{"compound": "RbHClF", "space_group": "Pmn21", "method": "r²SCAN", "static relative permittivity": 5}
{"compound": "KHoTi2O6", "space_group": "Pmc21", "method": "r²SCAN", "static relative permittivity": 67}
{"compound": "ZrSn2O6", "space_group": "Pnnm", "method": "r²SCAN", "static relative permittivity": 16}
{"compound": "MgGeTe2", "space_group": "R-3m", "method": "r2SCAN+rVV10", "static relative permittivity": 183}
{"compound": "sulvanite-type Cu3NbTe4", "method": "r2SCAN+rVV10", "static relative permittivity": 10}
{"compound": "K2PdI4", "space_group": "P4/mmm", "method": "r2SCAN+rVV10", "static relative permittivity": 6}
{"compound": "AgZnPO4", "space_group": "I-4", "method": "GGA-PBEsol", "static relative permittivity": 8}
{"compound": "TaO2Br", "space_group": "Cmcm", "method": "r2SCAN+rVV10", "static relative permittivity": 47}
{"compound": "LiReO4", "space_group": "I41/a", "method": "r²SCAN", "static relative permittivity": 18}
{"compound": "BaLa2S4", "space_group": "I-42d", "method": "r2SCAN+rVV10", "static relative permittivity": 20}
{"compound": "BaSnS3", "space_group": "Pnma", "method": "r²SCAN", "static relative permittivity": 16}
{"compound": "LiCa2SiN3", "space_group": "C2/c", "method": "r²SCAN", "static relative permittivity": 19}